amorphous InGaZnO4 (cooled at 3 K/ps), O atom (bonded to 1 In and 2 Ga; 3.81 Å from the defect) at interstitial H (charge -1; as a hydroxyl; nearest metals Ga at 2.4 Å, In at 2.7 Å, Ga at 2.7 Å, In at 2.9 Å and Ga at 3.2 Å) / LAK on r²SCAN geometries (remark: such values missed their lab check; a learned potential made the glass; it may ionize in a larger cell; metals trap two of the electrons, and in HSE06 such forms are almost never as stable as charge +1) / ¹⁷O C_Q 5.14 MHz